Within DFT-PBEsol, chalcopyrite MgSnAs<sub>2</sub> (I-42d, tetragonal) (carriers: holes, per-atom: 0.05) is found to have a superconducting temperature with 0.05 holes per atom of 0.0 K, a superconducting temperature by anisotropic theory with 0.05 holes per atom of 0.0 K, an electron-phonon coupling λ with 0.05 holes per atom of 0.32 and a logarithmic mean energy of the phonons that couple with 0.05 holes per atom of 9.3 meV.